| compound | case | functional | remark | initial-state In 3d BE shift vs. pristine bulk (one atom, 2.0 Å from defect center) [eV] | initial-state In 3d BE shift vs. pristine bulk (one atom, 2.4 Å from defect center) [eV] | initial-state In 3d BE shift vs. pristine bulk (one atom, 3.5 Å from defect center) [eV] | initial-state In 3d BE shift vs. pristine bulk (one atom, 4.3 Å from defect center) [eV] | initial-state In 3d BE shift vs. pristine bulk (one atom, 5.6 Å from defect center) [eV] |
|---|---|---|---|---|---|---|---|---|
| bixbyite indium sesquioxide | F_{i}–Ge_{In} pair, q = 0, In site (6 × O, 2.18 Å) | r2SCAN | such values missed their lab check, which had only other elements | -0.03 | -0.07 | 0.13 | -0.14 | -0.23 |